r2SCAN+rVV10 on rev-vdW-DF2 geometries gives an ordered monolayer of the thiol C10H5F17S (R-SH → RS* + H*, R = 1H,1H,2H,2H-perfluorodecyl, H* on a surface anion) on unmodified GaN (10-10) surface (packing density 3.04 molecules/nm², 1 per supercell) (remark: not checked against measurements) a monolayer formation energy per molecule from the uncoated substrate and the vapor (negative values favorable) of -3.72 eV.
optB88-vdW on rev-vdW-DF2 geometries predicts that an ordered monolayer of the phosphonic acid C4H11O3P (R-PO(OH)2 → RPO3* + H2, R = butyl) on bare NiAl(110) (3.46 molecules per nm², 2 per cell) (remark: not checked against measurements; the molecules pull a cation off the surface, and may etch it) has a monolayer formation energy per molecule from the uncoated substrate and the vapor (negative values favorable) of -3.56 eV.
rev-vdW-DF2 predicts that an ordered monolayer of the sulfonic acid C4H10O3S (R-SO3H → RSO3* + H*, R = butyl, H* on a surface anion) on bare β-Ga2O3(010) (1.46 molecules per nm², 1 per cell) (remark: not checked against measurements; the uncoated surface has a lower, rebuilt form) has a monolayer formation energy per molecule from the uncoated substrate and the vapor (negative values favorable) of -3.66 eV and a reaction energy per unit area relative to the uncoated surface and gas-phase molecules (negative = favorable) of -5.3 eV/nm².
BEEF-vdW on rev-vdW-DF2 geometries predicts that an ordered monolayer of the carboxylic acid C8H8O2 (R-COOH → RCOO* + ½ H2, R = benzyl) on clean copper (100) surface (packing density 3.94 molecules/nm², 2 per supercell) (remark: not checked against measurements) has a monolayer formation energy per molecule from the uncoated substrate and the vapor (negative values favorable) of -0.90 eV and a work function of the bare surface of 4.75 eV.